Simulation summary

| compound | space group | method | S_undoped(900 K) [uV/K] |
|---|---|---|---|
| Ag2Ga2GeO6 | C2/m | r2SCAN+SOC | -543 |